Simulation summary

With LDA, we obtain for NiPtRhOs in #47 a density of states within about 0.2 eV of the Fermi level of 1.444 states/eV per atom and a mean Fermi velocity of 3.149 10⁵ m/s. With HSEsol+SOC, we obtain for Zr3Zn4Si2 in P-62m a density of states within about 0.2 eV of the Fermi level of 0.507 states/eV per atom. With optPBE-vdW, we obtain for Sc4WMn5 in P4/mmm a density of states within about 0.2 eV of the Fermi level of 1.172 states/eV per atom, a spin polarisation near the Fermi level of -45.60 % and a largest spin moment on one atom of 2.023 μB. With r²SCAN-L, we obtain for Cr3V2 in #139 (biaxial ε∥ = -3%, (001) plane) a density of states within about 0.2 eV of the Fermi level of 0.658 states/eV per atom, an energy relative to the unstrained cell of 34.71 meV/atom and a mean in-plane stress, positive in tension of -15.69 GPa. Calculations on AlMoV2 in #131 with MS1 yield a density of states within about 0.2 eV of the Fermi level of 1.239 states/eV per atom. With HSEsol+SOC, we obtain for Zn2InSb2 in I4/mmm a density of states within about 0.2 eV of the Fermi level of 0.286 states/eV per atom. With PBEsol, we obtain for Sc3Sb2Te in P-3m1 a density of states within about 0.2 eV of the Fermi level of 0.376 states/eV per atom, a shear modulus (Hill average) of 40.15 GPa, a Young's modulus (Hill average) of 101.2 GPa, an elastic constant C11 of 121.0 GPa, an elastic constant C12 of 37.33 GPa and an elastic constant C13 of 52.78 GPa. Calculations on Co5Ti3 in #65 with PBEsol yield a density of states within about 0.2 eV of the Fermi level of 0.676 states/eV per atom, a spin polarisation near the Fermi level of -14.48 % and a largest spin moment on one atom of 0.332 μB. Calculations on Pd2TeSe6 in #162 with TM (remark: doubtful) yield a density of states within about 0.2 eV of the Fermi level of 0.405 states/eV per atom. With SCAN+rVV10, we obtain for dihafnium sulfide in #194 (uniaxial strain ε = -1.6% along [1-100]) (remark: doubtful) a density of states within about 0.2 eV of the Fermi level of 0.451 states/eV per atom. Calculations on GaInNi2Fe4 in #115 with r2SCAN yield a density of states within about 0.2 eV of the Fermi level of 0.599 states/eV per atom, a spin polarisation near the Fermi level of -43.25 % and a largest spin moment on one atom of 2.931 μB. With r²SCAN-L, we obtain for CoRuTa in #194 (remark: doubtful: the average over energy may be far from the value at the Fermi level itself, and can even change the other way) a density of states within about 0.2 eV of the Fermi level of 0.656 states/eV per atom.